DFT results

Compound  Case  Method  Remark  Ea from the adsorbed reactant [eV]  TS energy vs. gas-phase reactant [eV]  Coverage-induced shift of the transition-state energy from its clean-surface value, both relative to the gas phase [eV]
the reaction Si3H8* → SiH3SiHSiH3* + H* on Si-terminated PtSi(011) (axes b < a < c) precovered with 15.8 Si per nm²  1.58 nm² cell  optB88-vdW//rev-vdW-DF2  the same calculation in rev-vdW-DF2 missed its lab check on clean surfaces' barriers; the surface itself rearranges; the search may have missed a lower arrangement of the layer  0.62  -0.04  0.34